Computed values

Al(CH<sub>3</sub>)BrCl adsorbed on the Al/Sc-terminated Al<sub>3</sub>Sc(111) surface; optB88-vdW//rev-vdW-DF2 (remark: the same calculation in rev-vdW-DF2 missed its lab check on binding energies; some starts fell apart, so it may be short-lived); harmonic Gibbs free energy of adsorption at 10 Pa and 200 °C -0.57 eV; harmonic Gibbs free energy of adsorption at 10 Pa and 300 °C -0.30 eV; harmonic Gibbs free energy of adsorption at 10 Pa and 400 °C -0.04 eV
AlBr adsorbed on Mo(321); RPBE//rev-vdW-DF2 (remark: the same calculation in rev-vdW-DF2 missed its lab check on binding energies; some starts fell apart, so it may be short-lived); harmonic Gibbs free energy of adsorption at 10 Pa and 200 °C -1.93 eV; harmonic Gibbs free energy of adsorption at 10 Pa and 300 °C -1.69 eV; harmonic Gibbs free energy of adsorption at 10 Pa and 400 °C -1.45 eV